First-principles data

Task: estimate the PBEsol result for MnPd4Pt in C2/m (+2% biaxial strain in the (001) plane).
Answer: cell volume per atom 14.8 Å³ per atom

Task: estimate the PBEsol result for Ni6CrSb in P4/mmm, #123 (+1.6% axial strain in the [110] direction).
Answer: density of states within about 0.2 eV of the Fermi energy 1.033 states/eV per atom, spin polarization near EF 52.46 %, maximum spin magnetic moment on a single atom 1.974 μ_B, elastic strain energy 2.119 meV per atom and tension-positive uniaxial stress 3.452 GPa